First-principles data

compound, space group, case, functional, result
UWB4, Cmmm, +1% biaxial strain in the (001) plane, PBEsol, maximum first-shell bond length around uranium 3.140 Å; strain component in the direction normal to (001) -0.990 %
UGe₂, "Cmmm, #65", +3% biaxial strain parallel to (100), PBEsol, maximum first-shell bond length around uranium 3.473 Å; strain component in the direction normal to (100) -2.347 %